Compound  System  Functional  Remark  Contribution of the assigned motion to the band [%]
a-InGaZnO₄ (6.9 OH/nm²)  band of the skeletal bend at N bonded to two C and Si (the higher in wavenumber of 2 such; one mode per cell) at the reacting site before the step O-H* + O-SiH2(NEt2)* → (O)2SiH2* + HNEt2 (earlier: SiH2(NEt2)2 binds at O-H and loses NEt2 as HNEt2), slab model with a cell area of 1.2 nm²  r2SCAN+rVV10  one small patch, and a learned potential made the glass  66